compound	case	functional	remark	result
a-InGaZnO (In:Ga:Zn = 2:3:1)	O atom (bonded to 1 In, 2 Ga and 1 Zn at 1.91 to 2.42 Å), quenched, defect-free, sample ID 4	r²SCAN	such values missed their lab check; a learned potential made the glass	nuclear quadrupole coupling constant C_Q of ¹⁷O 2.79 MHz; η_Q 0.59
a-InGaZnO (In:Ga:Zn = 3:2:1)	O atom (bonded to 2 In and 2 Zn; 3.23 Å from the defect) at an O vacancy holding one H (charge -1; as H on metal; the missing O was bonded to 2 In, 1 Ga and 1 Zn; nearest metals Ga at 1.6 Å, In at 2.1 Å, In at 2.2 Å, Zn at 2.9 Å and Zn at 3.0 Å)	HSE06 on r2SCAN geometries	such values missed their lab check; a learned potential made the glass; it may ionize in a larger cell; metals trap two of the electrons, and in HSE06 such forms are almost never as stable as charge +1	nuclear quadrupole coupling constant C_Q of ¹⁷O 2.77 MHz
a-InGaO (In:Ga = 1:1)	O atom (bonded to 1 In and 2 Ga at 1.84 to 2.10 Å), quenched, defect-free, sample ID 7	HSE06 on r2SCAN geometries	such values missed their lab check; a learned potential made the glass	nuclear quadrupole coupling constant C_Q of ¹⁷O 4.86 MHz
a-InGaZnO (In:Ga:Zn = 3:1:1)	O atom (bonded to 3 In and 1 Zn; 2.70 Å from the defect) at an O vacancy holding one H (charge -1; as H on metal; the missing O was bonded to 2 In, 1 Ga and 1 Zn; nearest metals Zn at 2.0 Å, Ga at 2.1 Å, In at 2.3 Å, In at 2.5 Å and In at 3.2 Å)	HSE06 on r2SCAN geometries	such values missed their lab check; a learned potential made the glass; it may ionize in a larger cell; metals trap two of the electrons, and in HSE06 such forms are almost never as stable as charge +1	nuclear quadrupole coupling constant C_Q of ¹⁷O -2.77 MHz
a-GaZnO (Ga:Zn = 5:1)	O atom (bonded to 1 Ga and 2 Zn at 1.82 to 2.01 Å), quenched, defect-free, sample ID 6	r²SCAN	such values missed their lab check; a learned potential made the glass	nuclear quadrupole coupling constant C_Q of ¹⁷O 5.41 MHz; η_Q 0.65
a-InZnO (In:Zn = 1:1)	O atom (bonded to 1 In and 3 Zn; 2.90 Å from the defect) at an O vacancy (charge +2; the missing O was bonded to 1 In and 2 Zn; nearest metals Zn at 2.0 Å, In at 2.1 Å, Zn at 2.4 Å, Zn at 3.4 Å and Zn at 3.4 Å)	r²SCAN	such values missed their lab check; a learned potential made the glass; includes a lasting rearrangement of the glass	nuclear quadrupole coupling constant C_Q of ¹⁷O -1.87 MHz; η_Q 0.52
amorphous In-Zn oxide (In:Zn = 2:1)	O atom (bonded to 2 In and 1 Zn; 3.50 Å from the defect) at an O vacancy (charge +2; the missing O was bonded to 4 In; nearest metals In at 2.4 Å, In at 2.5 Å, In at 2.5 Å, In at 2.7 Å and Zn at 3.5 Å)	r²SCAN	such values missed their lab check; a learned potential made the glass	nuclear quadrupole coupling constant C_Q of ¹⁷O 5.00 MHz; η_Q 0.20
a-InGaZnO (In:Ga:Zn = 1:3:6)	O atom (bonded to 2 Ga and 1 Zn; 2.70 Å from the defect) at an O vacancy holding one H (charge +1; as H on metal; the missing O was bonded to 1 Ga and 3 Zn; nearest metals Zn at 1.6 Å, Ga at 2.3 Å, Zn at 2.5 Å, Ga at 3.0 Å and Zn at 3.2 Å)	LAK on r2SCAN geometries	such values missed their lab check; a learned potential made the glass	nuclear quadrupole coupling constant C_Q of ¹⁷O 5.83 MHz
amorphous Ga-Zn oxide (Ga:Zn = 1:5)	O atom (bonded to 3 Zn; 3.91 Å from the defect) at interstitial H (charge -1; as a hydroxyl; nearest metals Zn at 2.4 Å, Zn at 2.5 Å, Zn at 2.5 Å, Zn at 2.8 Å and Zn at 3.1 Å)	LAK on r2SCAN geometries	such values missed their lab check; a learned potential made the glass; it may ionize in a larger cell; metals trap two of the electrons, and in HSE06 such forms are almost never as stable as charge +1	nuclear quadrupole coupling constant C_Q of ¹⁷O 4.20 MHz
a-InGaZnO (In:Ga:Zn = 2:1:2)	O atom (bonded to 2 In, 1 Ga and 1 Zn at 2.02 to 2.16 Å), quenched, defect-free, sample ID 6	HSE06 on r2SCAN geometries	such values missed their lab check; a learned potential made the glass; the sign means little, as η is near 1	nuclear quadrupole coupling constant C_Q of ¹⁷O 2.32 MHz
a-InGaZnO (In:Ga:Zn = 1:4:1)	O atom (bonded to 1 In and 2 Ga; 3.07 Å from the defect) at interstitial H (charge -1; as a hydroxyl; nearest metals Zn at 2.4 Å, Ga at 2.5 Å, In at 2.6 Å, Zn at 2.7 Å and Zn at 2.7 Å)	LAK on r2SCAN geometries	such values missed their lab check; a learned potential made the glass; it may ionize in a larger cell; metals trap two of the electrons, and in HSE06 such forms are almost never as stable as charge +1	nuclear quadrupole coupling constant C_Q of ¹⁷O 5.21 MHz
amorphous In-Zn oxide (In:Zn = 1:3)	O atom (bonded to 4 In at 2.11 to 2.51 Å), defect-free, quenched sample 6	r²SCAN	such values missed their lab check; a learned potential made the glass	nuclear quadrupole coupling constant C_Q of ¹⁷O 1.97 MHz; η_Q 0.70